DFT results

Calculations on the reaction 1/2 [RhCl3]2(g) + 3/2 H2(g) → Rh(s) + 3 HCl(g) with CCSD(T) with measured sublimation enthalpies yield an enthalpy of reaction at 298 K of -2.50 eV. Calculations on 1T-NiTe2 [P-3m1] (r2SCAN structure) with r²SCAN + Boltzmann transport with a constant relaxation time (remark: this method missed its lab check on Hall coefficients for a constant mean free path; without dispersion, so weakly bound layers or chains may lie too far apart; a component's sign depends on the scattering that is assumed) yield an ordinary low-field Hall coefficient RH for B ∥ a at 295 K (negative for electrons) of -1.12 ×10⁻¹⁰ m³/C, a low-field ordinary Hall coeff. (295 K, B ∥ c, n-type negative) of -2.05 ×10⁻¹⁰ m³/C and a direction-averaged ordinary low-field Hall coefficient RH at 295 K (negative for electrons) of -1.43 ×10⁻¹⁰ m³/C.